Ca2MgAs2 (space group Cmc21) was studied in r2SCAN+rVV10, where its mean Bader charge (Ca) equals 1.42 e, its mean Bader charge (Mg) equals 1.56 e and its mean Bader charge (As) equals -2.20 e.

RbTl2Br4 (space group P2/m) was studied in r2SCAN+rVV10, where its volume equals 42.0 Å³/atom.

Within r²SCAN, Y₂Pt₄CuAl₃ (space group P4̄m2, tetragonal) is found to have a states at the Fermi level per eV per atom of its element (Y 4d) of 0.69, a states at the Fermi level per eV per atom of its element (Pt 5d) of 0.17, a states at the Fermi level per eV per atom of its element (Cu 3d) of 0.11 and a states at the Fermi level per eV per atom of its element (Al 3p) of 0.40.

Y₆GeSb₃Se₂ (space group C2/m, monoclinic) was studied in r2SCAN+rVV10, where its resistivity times mean free path along worst axis equals 40.0 ×10⁻¹⁶ Ω m².

LaBi₃Mn₈O₂₀ (space group Pm, monoclinic) was studied in r2SCAN+U, where its energy above hull equals 0.0 meV/atom, its density equals 6.73 g/cm³ and its formation energy with spin-orbit coupling equals -1.969 eV/atom.

KCaMnBr₅ (space group C2/c, monoclinic) was studied in r2SCAN+U+rVV10, where its volume equals 33.8 Å³/atom.

Within r2SCAN+rVV10, SnSe (tin monoselenide) (space group I4mm, tetragonal) is found to have a field gradient Vzz (Sn) of -1.12 ×10²¹ V/m², a field gradient's asymmetry (Sn) of 0.00, a field gradient Vzz (Se) of 0.47 ×10²¹ V/m² and a field gradient's asymmetry (Se) of 0.00.

Within r2SCAN+rVV10 shifted to the HSE06 gap, KLiAg₂Cl₄ (space group I222, orthorhombic) is found to have a refractive index at long wavelengths of 1.83, an electronic permittivity of 3.34, a refractive index at 589 nm of 1.87, a birefringence at long wavelengths of 0.093, a birefringence at 589 nm of 0.102 and a Abbe number of 26.